We ran rev-vdW-DF2 on r2SCAN+rVV10 geometries on one N2 molecule in a-Al2O3 (at the minimum-energy site of one simulation cell, centre 1.64 Å from the closest atom of the guest-free glass, closest contact N···Al = 2.45 Å) (remark: not checked against measurements; a learned potential made the glass; bonds of the glass change; for the intact gas, which may also react with the glass) and found that its solution energy (from the free gas, negative if bound) is 1.01 eV. We ran collision theory for hard spheres 5 Å across on the gas-phase oxidative addition Ru(CO)4 + SiH2Cl2 → RuH(SiHCl2)(CO)4 (remark: not checked against measurements; no saddle was found, and the real rate may be far lower; may be far slower at low pressure) and found that its log10 of an upper bound on the rate constant in cm³ molecule⁻¹ s⁻¹ (100 °C, high-pressure limit) is -9.6, its log10 of an upper bound on the rate constant in cm³ molecule⁻¹ s⁻¹ (200 °C, high-pressure limit) is -9.5, its log10 of an upper bound on the rate constant in cm³ molecule⁻¹ s⁻¹ (300 °C, high-pressure limit) is -9.5 and its log10 of an upper bound on the rate constant in cm³ molecule⁻¹ s⁻¹ (400 °C, high-pressure limit) is -9.4. We ran r2SCAN-D4//ωB97X-D3(BJ) on the gas-phase abstraction Ru(Me-amd)2(CO)2 + H → Ru(CH3NC(CH2)NCH3)(Me-amd)(CO)2 + H2 (Me-amd: N,N'-dimethylacetamidinate) (remark: the same calculation in ωB97M-V missed its lab check on activation energies) and found that its activation enthalpy at 298 K (from separated reactants, doublet path) is -2.6 kJ/mol. We ran DFT (r2SCAN) on polar orthorhombic ZrO2 with Ce substituting for 6.25% of the cations ((001) layer under equibiaxial strain of +1%, one Zr30Ce2O64 special quasi-random cell, domain-wall-free polarization reversal through the tetragonal phase) (remark: the same calculation in r2SCAN+rVV10 missed its lab check; real films switch at far lower fields) and found that its intrinsic coercive field from the path's steepest slope (forward) is 8.2 MV/cm and its intrinsic coercive field from the path's steepest slope (backward) is 8.0 MV/cm. We ran r2SCAN on r2SCAN+rVV10 geometries on an unsupported (010) nanosheet comprising 6 cationic layers of orthorhombic Pca21-ZrO2 (polar axis [001], HCl-covered surfaces (2 HCl/27 Å² each)) (remark: not checked against measurements) and found that its surface energy (mean of both faces, relative to the crystal and free HCl at 0 K) is -0.3 J/m2, its energy relative to the bulk monoclinic (P21/c) phase and free HCl at 0 K is -29.6 meV per cation, its energy of the crystal that it was cut from relative to the bulk monoclinic (P21/c) phase is 50.0 meV per cation and its energy change from the bare film (per HCl taken up, negative if favorable) is -1.797 eV. We ran rev-vdW-DF2//r2SCAN+rVV10 on the reaction Zr(NMe2)4 → Zr(NMe2)3* + NMe2* (Zr(NMe2)4 = tetrakis(dimethylamido)zirconium) at a full inhibitor layer of acetylacetone (enol) (bound by Hacac → C5H7O2* + ½ H2; 2.7 per nm²) on bare W(110) surface (surface cell area 1.48 nm²) (remark: not checked against measurements; from a constrained structure, not a true saddle; the inhibitors move aside, over an unknown barrier) and found that its transition-state energy (relative to the separated reactants) is 1.79 eV, its activation barrier (from the adsorbed state) is 2.44 eV and its shift of the transition-state energy by the inhibitor (inhibited less uninhibited surface, each at its best site) is 4.95 eV. We ran r2SCAN on HSE06 geometries on Co on Hf's site in monoclinic HfO2 (space group P21/c) (charge +2, spin 3/2, about C1 symmetry, nucleus: Co with 6 O at 1.84 to 1.97 Å, part of the defect and with the most spin) (remark: a lower, rearranged state exists; the ground state is unsure) and found that its net spin on the atom (in its Voronoi cell) is 0.975 electrons. We ran DFT (PBEsol) on wurtzite-type GaN with calcium substituted on 8.33% and germanium on 8.33% of the cation sites (fully relaxed, single Ga40Ca4Ge4N48 SQS, single domain) (remark: not checked against measurements) and found that its elastic constant C11 is 299 GPa, its elastic constant C12 is 119 GPa, its elastic constant C13 is 97 GPa, its elastic constant C33 is 317 GPa and its elastic constant C44 is 78 GPa. We ran ωB97M-V//ωB97X-D3(BJ) on SnHF⁻ formation by gas-phase elimination of atomic F from SnHF2⁻ (remark: not checked against measurements) and found that its dissociation energy at 0 K is 5.36 eV. When gaseous W(CO)2(NH3) (name: amminedicarbonyltungsten) is calculated with ωB97M-V//ωB97X-D3(BJ), the change in the cation's energy on relaxing from the neutral's geometry is -0.30 eV. When the initial uptake of bis(tert-butylimido)bis(dimethylamido)molybdenum with no inhibitor on bare Mo(110) versus methylated amorphous SiO2 (a model of SiOCH), with 2.8 Si-CH3 and 1.4 OH per nm² (at 10 Pa precursor) is calculated with transition-state theory on r2SCAN+rVV10 (no better than guessing on published processes) (remark: this method missed its lab check on sticking probabilities; first steps on ideal surfaces, not a film's selectivity; one patch of a glass that a learned potential made; the slab may have a lower form; this approach missed its lab check on selectivity; uptake on Mo(110) may be too high), the log10 of the uptake rate on Mo(110) over that on SiOCH (150 °C) is 0.0, the log10 of the uptake rate on Mo(110) over that on SiOCH (250 °C) is 0.2 and the log10 of the uptake rate on Mo(110) over that on SiOCH (350 °C) is 1.1. When the insertion reaction Zn(CH3)2 + SiF2 → Zn(SiF2CH3)(CH3) in the gas phase is calculated with ωB97X-D3(BJ), the Zn-C distance (reacting bond in the first reactant) is 1.94 Å, the Zn-C Mayer bond order (reacting bond in the first reactant) is 1.01 and the Hirshfeld charge on the Zn in the first reactant is 0.48 e. We ran r2SCAN+rVV10 on one Ti atom on free-standing monolayer 1H-MoS2 with one S vacancy in the upper face (where it lands from above, in a periodic sheet of 80 atoms) and found that its highest filled level relative to the vacuum (on the atom's side) is -5.47 eV and its lowest empty level relative to the vacuum (on the atom's side) is -4.15 eV. We ran B3LYP-D4/C-PCM on the third transition state in the aqueous cleavage of the Si-N bond of Si(NH2)2-NH in the ring Si(NH2)2NH(SiH2NH)3 (a cluster model of silicon nitride) by HF (3 further explicit waters, etchant at 1 mol/L, associative path; at this point: H transfer) and found that its Si-N distance (bond to the leaving group) is 1.889 Å and its magnitude of the imaginary frequency is 999 cm-1. When the reaction Si2H5* + H* → SiH2* + SiH4(g) (elimination from an adsorbed fragment; the group's SiH3 leaves with the other site's H, and its Si atom bonds to that site) at two bonded surface atoms (Ge-Si2H5 and Ge-H) on otherwise H-covered Si(110) (1.25 nm² cell) is calculated with transition-state theory on HSE06-D3(BJ)//r2SCAN+rVV10 with a ωB97M-V cluster correction (remark: not checked against measurements; a lower path may exist), the log10 of the rate constant of crossing the barrier in s⁻¹ (400 °C) is -5.7, the log10 of the rate constant of crossing the barrier in s⁻¹ (600 °C) is -1.2, the log10 of the rate constant of crossing the barrier in s⁻¹ (800 °C) is 1.7 and the log10 of the rate constant of crossing the barrier in s⁻¹ (1000 °C) is 3.6. When the gas-phase dissociative ionization e⁻ + AlMe2(SiCl3) → AlMe2 + SiCl3⁺ + 2 e⁻ is calculated with r2SCAN-D4//ωB97X-D3(BJ) (remark: not checked against measurements), the thermochemical threshold energy at 0 K is 10.91 eV. When a C interstitial (C_i) in orthorhombic Al3Ni (space group Pnma, #62) is calculated with LAK + defect scattering theory (remark: not checked against measurements), the residual resistivity in the dilute limit (averaged over directions) is 36.7 μΩ cm per at.%. When Mo(N(CH3)2)4* → Mo(CH3NCH2)(N(CH3)2)3* + H* on C-precovered Mo(110) (9.1 C/nm²) (supercell area of 1.75 nm²) is calculated with optB88-vdW//rev-vdW-DF2 (remark: the same calculation in rev-vdW-DF2 missed its lab check on clean surfaces' barriers; the surface itself rearranges; the layer rearranges into a lower form than its reference; the layer has a lower arrangement that the search missed; counts from the reactant's rearranged layer; may include a further rebuilding of the surface), the reverse activation barrier from the separately adsorbed products is 1.61 eV. We ran r2SCAN+rVV10 on antipolar orthorhombic (Pbca) Hf0.5Zr0.5O2 doped with 6.25 cat.% Al, charge-compensated by oxygen vacancies on 1.56% of the O sites (epitaxially strained to the (111) plane of the polar phase at 0% biaxial strain, in its own lowest-energy orientation, single Hf15Zr15Al2O63 SQS) and found that its volume per cation site is 32.93 Å³ and its mean in-plane stress (positive if tensile) is 0.0 GPa. We ran HSE06+rVV10 on r2SCAN+rVV10 geometries on single Ag adatom on a free-standing h-BN monolayer containing a single N vacancy (adsorption from the upper side, 71 sheet atoms per supercell) and found that its highest filled level relative to the vacuum (on the atom's side) is -4.76 eV and its lowest empty level relative to the vacuum (on the atom's side) is -2.05 eV. We ran rev-vdW-DF2 on Ru(tmm)(CO)3 adsorbed on Ru(0001) precovered with 10.1 O per nm² (1.59 nm² cell, tmm: trimethylenemethane) (remark: this method missed its lab check on clean surfaces; an adsorbed state may be short-lived) and found that its change in adsorption energy from the clean surface (positive if weaker) is 1.95 eV. When the gas-phase dissociative electron attachment e⁻ + MeN=CH2 → CH3NCH + H⁻ (parent molecule: N-methylmethanimine) is calculated with r2SCAN-D4//ωB97X-D3(BJ) (remark: not checked against measurements), the thermochemical threshold energy at 0 K is 3.25 eV. We ran TASK on r2SCAN+rVV10 geometries on a shorted capacitor of wurtzite Al0.67Sc0.33N (0001) between Al(111) electrodes (8 cation planes thick, ordered alloy with zigzag chains of the rarer cation, fcc Al strained to fit the film, abrupt single-domain model, with 1/3 N removed for each outermost cation at its top interface, at the top electrode) (remark: the same calculation in r2SCAN+rVV10 missed its lab check; an electrode reconstructed; includes any change in the interface's bonding) and found that its change in the electron barrier on polarization switching (pointing away from the electrode minus toward it) is 0.28 eV. We ran B2GP-PLYP-D3(BJ)//ωB97X-D3(BJ) on the gas-phase dissociative ionization e⁻ + WCp2H2 → WCpH2 + Cp⁺ + 2 e⁻ (remark: not checked against measurements; a ground state's spin is unsure) and found that its thermochemical threshold energy at 0 K is 14.10 eV. We ran PBE0-D3(BJ)//ωB97X-D3(BJ) on the gas-phase ion-pair formation e⁻ + AlH3(NMe3) → AlH3⁻ + NMe3⁺ + e⁻ (remark: not checked against measurements) and found that its thermochemical threshold energy at 0 K is 8.44 eV. We ran optB88-vdW//rev-vdW-DF2 on the dissociation of SiH3OC(CH3)(CHC(CH3)(O))* into acac* and SiH3* on Ru/Si-terminated RuSi(110) (CsCl structure) (acac: acetylacetonate) (remark: the same calculation in rev-vdW-DF2 missed its lab check; a lower, chelated state may have been missed; it probably has a faster way to split) and found that its activation barrier from the adsorbed reactant is 0.91 eV. We ran vdW-DF2 on InI3 adsorbed on bare Cu(111) (coverage 1.14 per nm², intact) (remark: partly dissociated, with a bond stretched by over 18%; at best metastable, as a reacted form is lower in r2SCAN+rVV10) and found that its shortest bond from adsorbate I to surface Cu is 2.88 Å. We ran r2SCAN+rVV10//rev-vdW-DF2 on bond scission in CH3CH2C* yielding CH3CHC* + H* on hexagonal MoSi2(10-11) terminated by Si atoms (remark: not checked against measurements) and found that its reaction energy (each species adsorbed separately) is -0.18 eV. When TS2 (SiH(GeH3)2-GeH3 + HF, Si–Ge cleavage, SiGe cluster model, aq.) (3 further explicit waters, etchant at 1 mol/L, associative path; at this point: Si-Ge breaks and H transfer) is calculated with ωB97M-V/SMD//B3LYP-D4, the Si-Ge Wiberg bond order (bond to the leaving group) is 0.15, the intrinsic atomic orbital charge on the central Si is 0.75 e and the intrinsic atomic orbital charge on the leaving Ge is -0.31 e. We ran DFT (r2SCAN) on the 21 Ga atoms in amorphous In-Ga-Zn-O (In:Ga:Zn = 1:3:6) (defect-free, melt-quenched sample 4) (remark: not checked against measurements; a learned potential made the glass) and found that its standard deviation over atoms of the initial-state Ga 1s shift is 0.28 eV, its lowest initial-state Ga 1s binding-energy shift (relative to their mean) is -0.45 eV and its highest initial-state Ga 1s binding-energy shift (relative to their mean) is 0.56 eV. We ran DFT (r2SCAN) on W on Ga's site in zinc-blende GaP (space group F-43m) (remark: the spin is unsure) and found that its unpaired electrons (charge +1) is 2, its unpaired electrons (charge 0) is 1, its unpaired electrons (charge -1) is 0.0, its local moment on the W atom (charge +1, in its PAW sphere) is 1.48 μB and its local moment on the W atom (charge 0, in its PAW sphere) is 0.74 μB. We ran ωB97M-V//ωB97X-D3(BJ) on the gas-phase dissociative electron attachment e⁻ + SeMe(CF3) → SeMe⁻ + CF3 (remark: not checked against measurements) and found that its thermochemical threshold energy at 0 K is 1.13 eV.